Within r2SCAN+rVV10//rev-vdW-DF2, the elementary step *CHNH2 → *CNH2 + *H on the Si/Ti-terminated (131) facet of TiSi2 (C54 structure, a < b < c) (remark: the same calculation in rev-vdW-DF2 missed its lab check) is found to have an energy barrier for the surface reaction from the adsorbed initial state of 0.82 eV.

Within rev-vdW-DF2, the surface dissociation step Al(CH3)3Cl* + * → Al(CH3)3* + Cl* on Al/Sc-terminated Al3Sc(111) (remark: this method missed its lab check; an adsorbate has partly split; the path may rise further; only an estimate, as no saddle converged) is found to have an energy barrier for the surface reaction from the adsorbed initial state of 0.10 eV.

Within r2SCAN+rVV10//rev-vdW-DF2, the reaction HCl* → Cl* + H* on Al-terminated Al3Ti(110) (remark: the same calculation in rev-vdW-DF2 missed its lab check) is found to have an energy barrier for the surface reaction from the adsorbed initial state of 0.19 eV and an Ea,app (from the gas-phase reactant) of -0.05 eV.

the dissociation of adsorbed AlH3Br into adsorbed AlH2Br and H on Mo(110) was studied in r2SCAN+rVV10//rev-vdW-DF2 (remark: the same calculation in rev-vdW-DF2 missed its lab check; a bond is so stretched that an adsorbate may be little more than its pieces), where its energy barrier for the surface reaction from the adsorbed initial state equals 0.08 eV.